Simulation summary

formula & symmetry & method & result \\
\hline
Hf4 Ru5 Sn1 & P4/mmm & DFT (r2SCAN) & average QTAIM charge of Hf 1.60 e; average QTAIM charge of Ru -1.38 e; average QTAIM charge of Sn 0.51 e \\
Sb17S27 & P1 & r2SCAN+rVV10 & average QTAIM charge of Sb 1.27 e; average QTAIM charge of S -0.80 e \\